Calculations on Pt on Si's site next to interstitial O in diamond cubic Si [Fd-3m] (net spin 0 μB at charge 0 and 1 μB at charge -1) with DD-r²SCAN + one-dimensional multiphonon theory with HSE06 coupling (remark: such values missed their lab check badly, and real capture can be far faster) yield a direct multiphonon electron capture cross-section at room temperature, charge state 0 of 2.6e-16 cm².

Calculations on the Si(Hf)–Si(Hf) pair in monoclinic HfO2 [P21/c, No. 14] (total magnetization (μB): 0 for q = 0, 1 for q = -1) with DD-r²SCAN + one-dimensional multiphonon theory with HSE06 coupling (remark: one charge is never the lowest (negative U); one vibration describes it poorly; from an extrapolated curve; such values missed their lab check badly, and real capture can be far faster) yield a direct multiphonon electron capture cross-section at room temperature, charge state 0 of 1.4e-21 cm².

Calculations on a Rh(Si) center in 3C-SiC (total magnetization (μB): 0 for q = +1, 1 for q = 0) with HSE06 + one-dimensional multiphonon theory (remark: other routes probably dominate; such values missed their lab check badly, and real capture can be far faster) yield a σ_p(T = 300 K) for direct multiphonon capture of a hole at a defect of charge 0 of 3.4e-23 cm², a σ_p(T = 150 K) for direct multiphonon capture of a hole at a defect of charge 0 of 2.4e-23 cm², a σ_p(T = 450 K) for direct multiphonon capture of a hole at a defect of charge 0 of 8.5e-23 cm², a C_p (300 K, direct multiphonon capture, defect charge q = 0 before capture) of 3e-16 cm³/s and an activation energy of the hole capture cross section near 300 K for charge state 0 of 0.04 eV.